Crystal; Space group; System; Theory; Highest spin magnetic moment among all atomic sites [Bohr magnetons]
CsAgSiAs2; C2/m; Va_Ag (q = 0) center, 30-atom cell; SCAN; 0.143